DFT results

Task: estimate the r2SCAN+rVV10 result for C10H14MnO9 in P-1, triclinic.
Answer: electron effective mass along the b axis 2.9 m0 and electron effective mass at 3° from the a axis 21 m0

Q: What does r2SCAN give for CuO6SbSn in P42nm, tetragonal?
A: The electron eff. mass (ab plane) is 5.1 m0 and the effective mass of electrons along the crystallographic c axis is 8.9 m0.

Q: What does r2SCAN give for AsInOSr in P63mc, hexagonal?
A: The electron eff. mass (ab plane) is 0.12 m0 and the effective mass of electrons along the crystallographic c axis is 0.32 m0.

Q: What does r2SCAN+rVV10 give for Ag2Cl6LaLi in R3, rhombohedral?
A: The electron eff. mass (ab plane) is 0.55 m0 and the effective mass of electrons along the crystallographic c axis is 0.62 m0.